Calculated properties

## (0001) surface of β-Si₃N₄ bearing 6.0 NH₂ and 6.0 NH per nm², with 4.0 NH₂ per nm² replaced by F, one impact of a neutral 50 eV Ar atom, incidence along the surface normal, lateral distance 1.43 Å to the F atom 0.2 Å below the top and 1.64 Å to the H atom 0.8 Å below the top, slab temperature 0 K
r2SCAN molecular dynamics results
remark: one trajectory, not a mean
greatest recoil energy of any of the slab's N atoms: 8.92 eV
greatest recoil energy of any of the slab's H atoms: 1.83 eV
greatest recoil energy of any of the slab's F atoms: 6.05 eV